[PBEsol on r2SCAN geometries] Ge-for-Zr substitution in amorphous ZrB₂, site average (remark: not checked against measurements; a learned potential made the glass; some hops end in hardly any well; sites were chosen for an easy hop of the host's atom): migration barrier into a neighboring Zr vacancy = 0.49 eV
[PBEsol on r2SCAN geometries] Be-for-Zr substitution in amorphous ZrB₂, site average (remark: not checked against measurements; a learned potential made the glass; sites were chosen for an easy hop of the host's atom): migration barrier into a neighboring Zr vacancy = 0.61 eV